DFT results

* adsorbate-free Ir (111) facet, Cl atom (in Cl2Si; bonded to Si, and to Ir of the surface) of reacted Si2Cl6 (split into Cl2Si (on Ir), Cl3Si (on Ir) and Cl (on Ir)), adsorbed at a surface density of 0.98 × 10¹⁴ per cm²: r2SCAN+rVV10 (remark: other products may be lower) interatomic distance between bonded Cl and Si atoms 2.16 angstrom, Cl(adsorbate)-Ir(surface) bond distance 2.57 angstrom, height h above the top non-H atom of the adsorbate-free slab 2.6 angstrom
* Si–N bond cleavage by F⁻ in the silicon nitride cluster model SiF<sub>3</sub>-NHSiH<sub>3</sub> in aqueous solution, 3 additional explicit water molecules, 1 M etchant, associative mechanism: LC-ωPBE-D3(BJ)/SMD//B3LYP-D4 (remark: this method missed its lab check; ωB97M-V's Si-N barriers are far below those from measured etch rates) ΔG‡ at 25 °C (maximum rise in G from the reactants or any prior minimum) 44.9 kJ/mol, log10 of the per-bond transition state theory rate in s⁻¹ at 25 °C in 1 M etchant 4.9
* amorphous SiO2 of ordinary density, built by bond switching, reaction Si-O + NH3 → Si-NH2 + H-O of one molecule with one Si-O bond, at one 1.61 Å bond picked as typical, with the attacked Si bonded to 4 O, and the leaving O to 2 Si at an angle of 132° to the bond: transition-state theory on r2SCAN+rVV10 (remark: not checked against measurements; the glass is a bond-switching model; the attacked bond doesn't fully break; no tunnelling or back reaction) lg A at 25 °C (prefactor A in s⁻¹, incl. ZPVE contribution) 11.8, log10 of the first-order rate constant in s⁻¹ at 400 °C for a molecule adjacent to the bond -4.2, reaction rate per bond at 400 °C in equilibrium with a gas reservoir at 1 bar (log10 of the value in s⁻¹) -8.7, lg A at 400 °C (prefactor A in s⁻¹, incl. ZPVE contribution) 11.1, log10 of the first-order rate constant in s⁻¹ at 900 °C for a molecule adjacent to the bond 2.1, reaction rate per bond at 900 °C in equilibrium with a gas reservoir at 1 bar (log10 of the value in s⁻¹) -2.8
* CrB-type ZrPd, structure optimized with r2SCAN, axes chosen so that b > c > a: r2SCAN (remark: the lattice has imaginary phonons at 295 K in one or more functionals) Sharvin conductance per unit area through the (111) plane 0.449 ×10¹⁵ S/m²
* MnP-type NiSi, O<sub>i</sub> migration, path: the lowest for long-range travel along one line: PBEsol (remark: a rival form or path lies close; not checked against measurements) activation energy for migration under hydrostatic strain, volume change -1.5% 0.337 eV, activation energy for migration under hydrostatic strain, volume change +1.5% 0.340 eV, diffusion barrier at -2% equibiaxial strain in the (001) plane 0.465 eV, diffusion barrier at +2% equibiaxial strain in the (001) plane 0.272 eV, migration barrier E<sub>m</sub>, uniaxially stressed along [100] to -1% strain 0.413 eV, migration barrier E<sub>m</sub>, uniaxially stressed along [100] to +1% strain 0.267 eV
* amorphous In-Ga-Zn oxide (In:Ga:Zn = 2:2:1), O atom (bonded to 3 In and 1 Ga; 3.41 Å from the defect) at interstitial H (charge -1; as H on metal; nearest metals In at 1.9 Å, In at 1.9 Å, Zn at 3.0 Å, Ga at 3.3 Å and In at 3.4 Å): LAK on r2SCAN geometries (remark: such values missed their lab check; a learned potential made the glass; usually not the lowest form at this charge) electric quadrupole coupling constant C_Q of the O-17 nucleus 3.51 MHz
* Yb-substituted polar orthorhombic ZrO<sub>2</sub> with Yb on 6.25% of cation sites and 1.56% of the O sites vacant to compensate it, unstressed, disorder represented by a single Zr<sub>30</sub>Yb<sub>2</sub>O<sub>63</sub> quasirandom cell: r2SCAN (remark: not checked against measurements; 4f levels left out) calculated band gap (counting any defect levels) 3.81 eV
* Ti ad-cluster of 2 atoms on Mo(110), lowest-energy structure lying parallel to the surface: r2SCAN+rVV10 smallest Ti-Ti separation within the cluster 2.98 angstrom, closest contact with a surface Mo atom 2.49 angstrom, cluster charge by Bader (QTAIM) partitioning 1.39 e, Σm_Hirshfeld over the cluster atoms (spin only) 0.0 Bohr magnetons, adhesion energy of the cluster to the support, without cluster relaxation energy (positive = attractive) 8.64 eV